Calculated properties

Formula	Method	Remark	Result
melt-quenched amorphous GeS (atomic ratio Ge:S = 29:71)	r2SCAN+rVV10	a learned potential made the glass; its conductivities tend to be high	amorphous limit of thermal conductivity (Cahill–Pohl) at 300 K 0.30 W/(m·K); κ<sub>min</sub> (Cahill-Pohl, high-T limit) 0.31 W/(m·K); longitudinal speed of sound 2.48 km/s; S-wave velocity 1.37 km/s
a-CoB (atomic ratio Co:B = 88:12)	r2SCAN	a learned potential made the glass	mass per unit volume 8.59 g/cm^3